LAK on r²SCAN geometries predicts that an O atom (neighbours In at 2.13 Å (which has 4 O), In at 2.16 Å (6 O), In at 2.19 Å (5 O); 2.75 Å from the defect) at interstitial H (charge -1; as H on metal; nearest metals In at 1.8 Å, In at 2.0 Å, In at 3.1 Å, In at 3.2 Å and In at 3.2 Å) in In$_2$O$_3$ in the amorphous phase (remark: such values missed their lab check; a learned potential made the glass; usually not the lowest form at this charge) has a quadrupole coupling C_Q of ¹⁷O of 3.93 MHz and a field-gradient asymmetry η of 0.54.
r2SCAN meta-GGA predicts that an O atom (bonded to 1 In and 3 Zn; 3.28 Å from the defect) at an O vacancy holding one H (charge -1; as H on metal; the missing O was bonded to 5 Zn; nearest metals Zn at 1.8 Å, Zn at 1.9 Å, Zn at 2.1 Å, Zn at 2.2 Å and Zn at 2.3 Å) in amorphous In-Zn-O with In:Zn = 1:2 (remark: such values missed their lab check; a learned potential made the glass; it may ionize in a larger cell; metals trap two of the electrons, and in HSE06 such forms are almost never as stable as charge +1) has a quadrupole coupling C_Q of ¹⁷O of -1.60 MHz and a field-gradient asymmetry η of 0.24.
r2SCAN meta-GGA predicts that an O atom (bonded to 4 Zn; 3.41 Å from the defect) at interstitial H (charge +1; as a hydroxyl; nearest metals Zn at 2.4 Å, Zn at 2.4 Å, Zn at 2.6 Å, Zn at 2.6 Å and In at 2.7 Å) in amorphous In-Zn oxide (In:Zn = 1:5) (remark: such values missed their lab check; a learned potential made the glass; the sign means little, as η is near 1) has a quadrupole coupling C_Q of ¹⁷O of -1.61 MHz and a field-gradient asymmetry η of 0.95.
LAK on r²SCAN geometries gives an O atom (bonded to 2 In and 2 Zn; 3.35 Å from the defect) at interstitial H (charge -1; as H on metal; nearest metals In at 1.8 Å, In at 2.0 Å, Zn at 2.9 Å, Zn at 3.1 Å and In at 3.4 Å) in amorphous In-Zn-O with In:Zn = 2:1 (remark: such values missed their lab check; a learned potential made the glass; usually not the lowest form at this charge) a quadrupole coupling C_Q of ¹⁷O of 1.68 MHz.
r2SCAN meta-GGA predicts that an O atom (bonded to 3 In and 1 Ga; 3.93 Å from the defect) at an O vacancy with one H 4.0 Å away (charge -1; as H on metal; the missing O was bonded to 2 In and 2 Zn; the metals nearest to the vacant site are Ga at 1.6 Å, In at 1.6 Å, Zn at 2.1 Å, Ga at 3.2 Å and Zn at 3.4 Å) in non-crystalline In–Ga–Zn oxide with [In]:[Ga]:[Zn] = 3:1:1 (remark: such values missed their lab check; a learned potential made the glass; it may ionize in a larger cell; metals trap two of the electrons, and in HSE06 such forms are almost never as stable as charge +1) has a quadrupole coupling C_Q of ¹⁷O of 1.63 MHz and a field-gradient asymmetry η of 0.28.
HSE06 on r²SCAN geometries gives an O atom (bonded to 3 In and 1 Ga; 3.58 Å from the defect) at an O vacancy holding one H (charge -1; as H on metal; the missing O was bonded to 3 In and 1 Ga; nearest metals In at 1.9 Å, In at 2.0 Å, Ga at 2.1 Å, In at 2.7 Å and Ga at 3.7 Å) in amorphous In-Ga oxide (In:Ga = 3:1) (remark: such values missed their lab check; a learned potential made the glass; it may ionize in a larger cell; metals trap two of the electrons, and in HSE06 such forms are almost never as stable as charge +1) a quadrupole coupling C_Q of ¹⁷O of 1.64 MHz.
HSE06 on r²SCAN geometries predicts that an O atom (bonded to 1 In and 3 Zn; 3.60 Å from the defect) at an O vacancy holding one H (charge -1; as H on metal; the missing O was bonded to 1 In and 3 Zn; nearest metals In at 1.7 Å, Zn at 1.9 Å, Zn at 2.0 Å, Zn at 2.2 Å and Zn at 3.1 Å) in amorphous In-Zn oxide (In:Zn = 1:3) (remark: such values missed their lab check; a learned potential made the glass; it may ionize in a larger cell; metals trap two of the electrons, and in HSE06 such forms are almost never as stable as charge +1) has a quadrupole coupling C_Q of ¹⁷O of 4.53 MHz.
r2SCAN meta-GGA gives an O atom (bonded to 2 In and 1 Zn; to 2 In and 2 Zn without the defect; 3.75 Å from the defect) at interstitial H (charge -1; as a hydroxyl; nearest metals Zn at 2.1 Å, Zn at 2.3 Å, Zn at 2.4 Å, In at 2.5 Å and In at 2.7 Å) in amorphous In-Ga-Zn oxide (In:Ga:Zn = 2:1:3) (remark: such values missed their lab check; a learned potential made the glass; the structure isn't a minimum in HSE06; metals trap two of the electrons, and in HSE06 such forms are almost never as stable as charge +1; includes a lasting rearrangement of the glass) a quadrupole coupling C_Q of ¹⁷O of 4.70 MHz and a field-gradient asymmetry η of 0.67.
HSE06 on r²SCAN geometries predicts that an O atom (bonded to 2 Ga at 1.77 to 1.79 Å) in amorphous In-Ga oxide (In:Ga = 1:5) (defect-free, quenched sample 4) (remark: such values missed their lab check; a learned potential made the glass) has a quadrupole coupling C_Q of ¹⁷O of 5.25 MHz.
r2SCAN meta-GGA gives an O atom (bonded to 2 Ga and 2 Zn; 3.68 Å from the defect) at interstitial H (charge +1; as a hydroxyl; nearest metals Ga at 2.4 Å, Zn at 2.4 Å, Ga at 3.0 Å, Zn at 3.1 Å and Zn at 3.5 Å) in amorphous Ga-Zn oxide (Ga:Zn = 1:1) (remark: such values missed their lab check; a learned potential made the glass) a quadrupole coupling C_Q of ¹⁷O of 2.43 MHz and a field-gradient asymmetry η of 0.73.
r2SCAN meta-GGA predicts that an O atom (neighbours Ga at 1.93 Å (which has 6 O), Ga at 2.02 Å (5 O), In at 2.22 Å (6 O), In at 2.23 Å (6 O); 3.0 Å from the defect) at an O vacancy (charge +2; the missing O was bonded to 2 In and 1 Ga; nearest metals Ga at 2.0 Å, In at 2.2 Å, In at 2.6 Å, In at 3.0 Å and Ga at 3.4 Å) in amorphous In-Ga-O with In:Ga = 2:1 (remark: such values missed their lab check; a learned potential made the glass; the sign means little, as η is near 1) has a quadrupole coupling C_Q of ¹⁷O of 2.19 MHz and a field-gradient asymmetry η of 0.91.
HSE06 on r²SCAN geometries gives an O atom (bonded to 2 Ga and 1 Zn; 2.80 Å from the defect) at interstitial H (charge +1; as a hydroxyl; nearest metals Ga at 2.2 Å, Ga at 2.4 Å, Ga at 2.6 Å, Ga at 3.1 Å and Zn at 3.3 Å) in amorphous Ga-Zn-O with Ga:Zn = 2:1 (remark: such values missed their lab check; a learned potential made the glass) a quadrupole coupling C_Q of ¹⁷O of 4.33 MHz.
HSE06 on r²SCAN geometries gives an O atom (bonded to 1 Ga and 2 Zn at 1.83 to 2.00 Å) in amorphous Ga-Zn-O with Ga:Zn = 1:2 (defect-free quenched configuration #7) (remark: such values missed their lab check; a learned potential made the glass) a quadrupole coupling C_Q of ¹⁷O of 3.43 MHz.
HSE06 on r²SCAN geometries predicts that an O atom (bonded to 1 In, 1 Ga and 2 Zn; 2.36 Å from the defect) at an O vacancy holding one H (charge -1; as H on metal; the missing O was bonded to 1 In, 1 Ga and 1 Zn; nearest metals Ga at 1.6 Å, Zn at 1.7 Å, In at 2.5 Å, Zn at 3.2 Å and Ga at 3.2 Å) in non-crystalline In–Ga–Zn oxide with [In]:[Ga]:[Zn] = 1:2:1 (remark: such values missed their lab check; a learned potential made the glass; metals trap two of the electrons, and in HSE06 such forms are almost never as stable as charge +1; the sign means little, as η is near 1) has a quadrupole coupling C_Q of ¹⁷O of -1.85 MHz.
HSE06 on r²SCAN geometries gives an O atom (bonded to 2 In and 1 Ga; 3.83 Å from the defect) at interstitial H (charge +1; as a hydroxyl; nearest metals Zn at 2.4 Å, Zn at 2.4 Å, Zn at 2.7 Å, In at 2.8 Å and Ga at 2.9 Å) in a-InGaZnO$_4$ at a low density of 5.24 g/cm³ (remark: such values missed their lab check; a learned potential made the glass; includes a lasting rearrangement of the glass) a quadrupole coupling C_Q of ¹⁷O of 4.65 MHz.
HSE06 on r²SCAN geometries predicts that an O atom (bonded to 4 Zn at 1.92 to 2.03 Å) in amorphous Ga-Zn-O with Ga:Zn = 1:5 (defect-free quenched configuration #6) (remark: such values missed their lab check; a learned potential made the glass) has a quadrupole coupling C_Q of ¹⁷O of -1.01 MHz.
HSE06 on r²SCAN geometries gives an O atom (bonded to 1 In and 2 Ga; 3.94 Å from the defect) at interstitial H (charge +1; as a hydroxyl; nearest metals Zn at 2.4 Å, Ga at 2.5 Å, Ga at 2.5 Å, In at 2.7 Å and In at 2.8 Å) in non-crystalline In–Ga–Zn oxide with [In]:[Ga]:[Zn] = 1:4:1 (remark: such values missed their lab check; a learned potential made the glass) a quadrupole coupling C_Q of ¹⁷O of 6.46 MHz.
r2SCAN meta-GGA predicts that an O atom (bonded to 1 In and 2 Ga; 2.77 Å from the defect) at interstitial H (charge -1; as H on metal; nearest metals Ga at 1.6 Å, In at 1.9 Å, Ga at 2.9 Å, Ga at 3.3 Å and In at 3.6 Å) in amorphous In-Ga-O with In:Ga = 1:2 (remark: such values missed their lab check; a learned potential made the glass; usually not the lowest form at this charge) has a quadrupole coupling C_Q of ¹⁷O of 4.99 MHz and a field-gradient asymmetry η of 0.30.
r2SCAN meta-GGA gives an O atom (bonded to 1 In and 2 Zn; 3.25 Å from the defect) at interstitial H (charge -1; as H on metal; nearest metals Ga at 1.6 Å, In at 2.3 Å, Zn at 2.7 Å, In at 2.8 Å and In at 3.3 Å) in non-crystalline In–Ga–Zn oxide with [In]:[Ga]:[Zn] = 3:2:1 (remark: such values missed their lab check; a learned potential made the glass; usually not the lowest form at this charge) a quadrupole coupling C_Q of ¹⁷O of 6.31 MHz and a field-gradient asymmetry η of 0.33.
HSE06 on r²SCAN geometries predicts that an O atom (bonded to 2 Ga and 2 Zn; 2.62 Å from the defect) at an O vacancy holding one H (charge +1; as H on metal; the missing O was bonded to 1 Ga and 3 Zn; nearest metals Ga at 1.8 Å, Zn at 2.0 Å, Zn at 2.3 Å, Zn at 2.8 Å and Ga at 3.4 Å) in non-crystalline In–Ga–Zn oxide with [In]:[Ga]:[Zn] = 1:3:6 (remark: such values missed their lab check; a learned potential made the glass) has a quadrupole coupling C_Q of ¹⁷O of -2.51 MHz.
HSE06 on r²SCAN geometries predicts that an O atom (bonded to 2 In and 1 Ga; 3.87 Å from the defect) at an O vacancy (charge +2; the missing O was bonded to 4 In; nearest metals In at 2.2 Å, In at 2.4 Å, In at 2.7 Å, In at 2.8 Å and In at 3.5 Å) in non-crystalline In–Ga–Zn oxide with [In]:[Ga]:[Zn] = 10:1:1 (remark: such values missed their lab check; a learned potential made the glass) has a quadrupole coupling C_Q of ¹⁷O of -3.15 MHz.
HSE06 on r²SCAN geometries gives an O atom (bonded to 3 Ga; 3.81 Å from the defect) at an O vacancy (charge +2; the missing O was bonded to 4 Ga; nearest metals Ga at 2.1 Å, Ga at 2.1 Å, Ga at 2.3 Å, Ga at 2.4 Å and Ga at 3.1 Å) in Ga$_2$O$_3$ in the amorphous phase (remark: such values missed their lab check; a learned potential made the glass) a quadrupole coupling C_Q of ¹⁷O of 5.05 MHz.
LAK on r²SCAN geometries gives an O atom (bonded to 3 In and 1 Zn; to 2 In and 1 Zn without the defect; 3.22 Å from the defect) at interstitial H (charge -1; as H on metal; nearest metals Zn at 1.7 Å, Zn at 1.8 Å, Zn at 2.8 Å, Zn at 3.1 Å and In at 3.5 Å) in amorphous In-Zn oxide (In:Zn = 1:1) (remark: such values missed their lab check; a learned potential made the glass; usually not the lowest form at this charge) a quadrupole coupling C_Q of ¹⁷O of 2.74 MHz.
HSE06 on r²SCAN geometries gives an O atom (bonded to 3 In and 1 Zn; 3.00 Å from the defect) at interstitial H (charge +1; as a hydroxyl; nearest metals Zn at 2.5 Å, In at 2.6 Å, In at 2.7 Å, Zn at 2.9 Å and In at 3.1 Å) in amorphous In-Ga-Zn oxide (In:Ga:Zn = 2:1:2) (remark: such values missed their lab check; a learned potential made the glass; the sign means little, as η is near 1) a quadrupole coupling C_Q of ¹⁷O of -3.36 MHz.